pristine ruthenium (0001) substrate, surface Ru atom (bonded to 9 Ru, and to C and O of the adsorbate; 0.1 Å above the adsorbate-free surface's top heavy atom) beside intact adsorbed MeCHO, at a coverage of 0.99/nm²
functional: PBEsol ΔSCF on r²SCAN+rVV10 geometries
remark: at best metastable, as a reacted form is lower
Ru 3d5/2 BE (vs. EF, one-point calibration to experiment): 279.82 eV
Ru 3d5/2 binding energy shift relative to the substrate peak: -0.18 eV